First-principles data

Compound & Symmetry & System & Theory & Remark & Result \\
\hline
amorphous Al$_{2}$O$_{3}$ surface with an OH density of 7.2 nm⁻² & - & pyridine adsorbed, lateral cell area: 1.11 nm² & transition-state theory on optB88-vdW//r2SCAN+rVV10 & not checked against measurements; includes a surface proton's move; one patch of a glass that a learned potential made; the slab has a lower form & Arrhenius activation energy for molecular desorption (250 °C) 1.34 eV; log10 of the molecular desorption rate constant in s⁻¹ at 150 °C 1.1; log10 of the molecular desorption rate constant in s⁻¹ at 250 °C 4.2; log10 of the molecular desorption rate constant in s⁻¹ at 350 °C 6.3; log10 of the molecular desorption rate constant in s⁻¹ at 450 °C 7.7 \\
neutral V atom interacting with a neutral Rb atom in vacuum & - & CM-frame energies, classical scattering off the repulsive wall of the lowest electronic state found & scalar-relativistic LDA & not checked against measurements & momentum-transport cross section for collisions at 100 eV 4.03 Å²; momentum-transport cross section for collisions at 300 eV 2.46 Å²; momentum-transport cross section for collisions at 1000 eV 1.28 Å²; momentum-transport cross section for collisions at 3000 eV 0.625 Å² \\
the gas-phase oxidative addition Co(CH2CHCH2)(CO)2 + H2O → CoH(CH2CHCH2)(OH)(CO)2 & - & - & transition-state theory with Eckart tunneling on ωB97M-V//ωB97X-D3(BJ) & this method missed its lab check on rates; may be far slower at low pressure & log₁₀ of the rate coefficient in cm³ molecule⁻¹ s⁻¹ at 100 °C in the high-pressure limit -34.2; log₁₀ of the rate coefficient in cm³ molecule⁻¹ s⁻¹ at 200 °C in the high-pressure limit -29.9; log₁₀ of the rate coefficient in cm³ molecule⁻¹ s⁻¹ at 300 °C in the high-pressure limit -27.0; log₁₀ of the rate coefficient in cm³ molecule⁻¹ s⁻¹ at 400 °C in the high-pressure limit -24.9 \\
bare Cu(111) & - & O atom (bonded to 3 Cu of the surface) of reacted O3 (split into O2 (on Cu) and O (on Cu)), coverage 1.14 per nm² & RPBE ΔSCF on r2SCAN+rVV10 geometries & not checked against measurements; other products may be lower & O 1s core-electron binding energy shift (ΔCEBE) from O-bound O in O$_{3}$ vapor, vacuum-referenced by adding the adsorbate-free surface's work function -8.16 eV \\
dissociative ionization of gaseous AlOCl$_{2}$ into AlOCl + Cl⁺ + 2 e⁻ by electron impact & - & - & CCSD(T)//ωB97X-D3(BJ) & not checked against measurements & thermodynamic energy threshold E$_{thr}$ at 0 K 16.07 eV \\
MoOI adspecies on the Si termination of tetragonal MoSi$_{2}$(112) & - & - & rev-vdW-DF2 & this method missed its lab check on binding energies & harmonic Gibbs free energy of adsorption at 10 Pa and 200 °C -4.40 eV; harmonic Gibbs free energy of adsorption at 10 Pa and 300 °C -4.09 eV; harmonic Gibbs free energy of adsorption at 10 Pa and 400 °C -3.79 eV \\
a 5-atom Cu cluster on bare hexagonal La2O3(0001) & - & lowest form found, unreacted with the surface & PBEsol & the same calculation in r2SCAN+rVV10 missed its lab check & −E$_{form}$ per atom of the adsorbed cluster, relative to isolated adatoms (positive = stable) 1.41 eV; reaction energy for cluster(N) → cluster(N−1) + isolated adatom, all adsorbed 1.71 eV; formation energy per metal atom (reference: bulk metal) 1.41 eV; cohesive energy per atom of the adsorbed cluster, including its bonding to the surface, vs. free atoms (positive = bound) 2.66 eV; energy to split into supported clusters of 3 and 2 atoms 1.79 eV \\
a 2-atom Ni cluster on Ti(0001) & - & lowest form found, unreacted with the surface & PBEsol & the same calculation in r2SCAN+rVV10 missed its lab check; the program warned about an electronic state; the slab's magnetism may be an artefact & −E$_{form}$ per atom of the adsorbed cluster, relative to isolated adatoms (positive = stable) 0.05 eV; reaction energy for cluster(N) → cluster(N−1) + isolated adatom, all adsorbed 0.11 eV; formation energy per metal atom (reference: bulk metal) -0.20 eV; cohesive energy per atom of the adsorbed cluster, including its bonding to the surface, vs. free atoms (positive = bound) 5.66 eV \\
amorphous InGaZnO4 of low density (4.75 g/cm³) & - & O atom (bonded to 1 Ga and 2 Zn; 3.27 Å from the defect) at interstitial H (charge +1; as a hydroxyl; nearest metals Zn at 2.5 Å, In at 2.6 Å, Ga at 2.6 Å, Zn at 2.6 Å and Zn at 2.8 Å) & r2SCAN & such values missed their lab check; a learned potential made the glass; includes a lasting rearrangement of the glass & C_Q (e²qQ/h) of ¹⁷O 4.96 MHz; EFG asymmetry parameter η 0.45 \\
Sc at the Σ11 (113)[1-10] symmetric tilt grain boundary in fcc Ir & - & one solute atom per 0.86 nm² & RPBE & only its sign in r2SCAN was checked against measurements & Rice-Wang change in work of separation per solute atom, solute left in its as-cleaved position (negative if embrittling) -0.44 eV \\
the reaction CH3NH* → CH3* + NH* on Si/Ti-terminated C54-TiSi2(131) (axes a < b < c) & - & - & optB88-vdW//rev-vdW-DF2 & the same calculation in rev-vdW-DF2 missed its lab check & activation barrier relative to the adsorbed reactant 1.25 eV \\
tetragonal dimolybdenum boride & - & r²SCAN geometry & HSE06 & the lattice has imaginary phonons at 295 K in one or more functionals & G/A (ballistic) across (001) 0.958 ×10¹⁵ S/m²; G/A (ballistic) across (100) 0.781 ×10¹⁵ S/m²; G/A (ballistic) across (110) 0.816 ×10¹⁵ S/m²; G/A (ballistic) across (101) 0.892 ×10¹⁵ S/m²; G/A (ballistic) across (111) 0.879 ×10¹⁵ S/m² \\
H-saturated Si(100)-2×1 (two H per dimer, one on each Si) & - & band of the bend of SiH bonded to three Si (4 modes per cell) at the reacting site before the step Si-H* + HfCp(NMe2)3 → Si-Hf(C5H5)(NMe2)2* + HNMe2, lateral cell size 1.2 nm² & r2SCAN+rVV10 & not checked against measurements; this method's intensities are noisy on Si and Ge, and weak ones by twofold or more & infrared intensity per cell for polarization perpendicular to the surface 1.5 km/mol \\
pristine Ru(0001) & - & reaction [C3H7O]* + HfCl4 → Cl* + [C3H7O]HfCl3 at a full inhibitor layer of isopropanol (bound by iPrOH → C3H7O* + ½ H2; 3.8 per nm²), surface cell area 1.57 nm², p = 10 Pa & transition-state theory on r2SCAN+rVV10 & not checked against measurements; from a constrained structure, not a true saddle; the separated products may be too high; the top may be a constrained point on the way into the layer; with estimated vibrations & log10 of the net rate per site in s⁻¹ at 150 °C, ignoring competing reactions -2.8; log10 of the net rate per site in s⁻¹ at 250 °C, ignoring competing reactions -2.4; log10 of the net rate per site in s⁻¹ at 350 °C, ignoring competing reactions -2.1 \\
wurtzite zinc(II) oxide & - & pair made of N replacing O and N replacing O, charge -1, spin 1/2, about Cs symmetry, nucleus: Zn with 2 N at 1.95 to 1.96 Å and 2 O at 2.01 Å, 1.95 Å from the atom with the most spin & PBEsol on HSE06 geometries & - & eQV_zz/h (⁶⁷Zn) 1.62 MHz; local spin population from Voronoi analysis 0.077 electrons \\
bare Cu(111) surface versus a methylated amorphous SiO$_{2}$ surface used to model SiOCH, with 2.8 Si-CH$_{3}$ and 1.4 OH per nm² & - & initial uptake of RuO4 after the inhibitor methanesulfonic acid (100 Pa; a layer with a one-molecule gap in each cell wherever it stays, which leaves SiOCH with none), gas-phase precursor at a pressure of 10 Pa & transition-state theory on rev-vdW-DF2//r2SCAN+rVV10 (no better than guessing on published processes) & this method missed its lab check on sticking probabilities; first steps on ideal surfaces, not a film's selectivity; one patch of a glass that a learned potential made; the limits are for a further step that takes 1 s or no time; the slab may have a lower form; this approach missed its lab check on selectivity; uptake on Cu(111) is rough; uptake on SiOCH may be too low & log10 uptake-rate ratio, Cu(111) over SiOCH, at 150 °C (lower bound) -0.1; log10 uptake-rate ratio, Cu(111) over SiOCH, at 250 °C (lower bound) -2.4; maximum log10 ratio of uptake rates, Cu(111) over SiOCH, at 150 °C (upper bound) 13.8; maximum log10 ratio of uptake rates, Cu(111) over SiOCH, at 250 °C (upper bound) 7.3 \\
gaseous NiCp(OH) & - & name: (cyclopentadienyl)(hydroxo)nickel & ωB97X-D3(BJ) & - & E$_{ZPE}$ 2.647 eV \\
AgAuCd$_{2}$ & Fm-3m & r²SCAN geometry & r2SCAN + Boltzmann transport with a constant mean free path & not checked against measurements; the lattice has imaginary phonons at 295 K in one or more functionals & transverse ordinary magnetoresistance Δρ/ρ$_{0}$ (three-axis mean, B × mean free path = 100 T·nm) 0.59 %; transverse ordinary magnetoresistance Δρ/ρ$_{0}$ (three-axis mean, B × mean free path = 1000 T·nm) 22 %; ordinary (orbital) longitudinal magnetoresistance averaged over three axes at a field–mean-free-path product of 100 T nm 0.35 %; ordinary (orbital) longitudinal magnetoresistance averaged over three axes at a field–mean-free-path product of 1000 T nm 12 % \\
second transition state in the aqueous cleavage of the Si-O bond of SiF2-O in the ring SiF2O(SiH2O)2 (a cluster model of strained SiO2) by water (helped by H3PO4) & - & 3 further explicit waters, etchant at 1 mol/L, associative path; at this point: H transfer & B3LYP-D4/C-PCM & - & Si-O bond distance (bond to the leaving group) 1.777 Å; imaginary frequency (absolute value) 547 cm^-1 \\
the reaction Ni(iPr-dad)2* → Ni(CH3CH(CH3)NCHCHNC(CH3)CH3)(iPr-dad)* + H* on Ni/Si-terminated NiSi(111) precovered with 13.0 Si per nm² & - & 1.54 nm² cell, iPr-dad: 1,4-diisopropyl-1,4-diazabutadiene & r2SCAN+rVV10//rev-vdW-DF2 & the same calculation in rev-vdW-DF2 missed its lab check on clean surfaces' barriers; the search may have missed a lower arrangement of the layer & activation barrier relative to the adsorbed reactant 0.17 eV; apparent activation energy relative to the gas-phase reactant -0.98 eV \\
amorphous In-Ga-Zn oxide (In:Ga:Zn = 3:1:1) & - & Zn atom (bonded to 4 O; 3.30 Å from the defect) at an O vacancy (charge +2; the missing O was bonded to 2 In, 1 Ga and 1 Zn; nearest metals Zn at 2.1 Å, In at 2.4 Å, Ga at 2.5 Å, In at 2.7 Å and Zn at 3.3 Å) & HSE06 on r2SCAN geometries & such values missed their lab check; a learned potential made the glass; includes a lasting rearrangement of the glass & ⁶⁷Zn quadrupole coupling constant (C_Q) 20.4 MHz \\
amorphous SiO2 with 4.1 OH per nm² & - & O atom (in a molecule with no bond to the surface; bonded to H and C; donating an H bond to O) of intact adsorbed HCOOH, coverage 0.69 per nm² & r2SCAN+rVV10 & one small patch, and a learned potential made the glass; the surface is metastable, as it has a lower form & length of the O–H bond 0.99 Å; length of the O–C bond 1.31 Å; H···O distance as donor D in D–H···O 1.77 Å; perpendicular height above the outermost heavy atom of the adsorbate-free substrate -0.7 Å \\
third intermediate in the aqueous cleavage of the Si-N bond of Si(NH2)3-NHSi(NH2)3 (a cluster model of silicon nitride) by HF2⁻ & - & 3 further explicit waters, etchant at 1 mol/L, associative path; at this point: adduct & ωB97M-V/SMD//B3LYP-D4 & - & Si-N Wiberg bond order (bond to the leaving group) 0.39; intrinsic atomic orbital (IAO) charge on the Si center 1.76 e; charge of the departing N atom in the intrinsic atomic orbital basis -0.97 e; Wiberg bond order of the new Si–F bond 0.48 \\
clean molybdenum (110) surface & - & ordered monolayer of the thiol C11H22S (R-SH → RS* + ½ H2, R = undec-10-enyl), 4.77 molecules per square nanometre, with 1 in the computational cell & rev-vdW-DF2 & - & count of tail torsion angles in the gauche state 0 per cell; average number of bonds to the surface 3 per molecule; avg. bond length, adsorbate S to substrate Mo 2.47 Å \\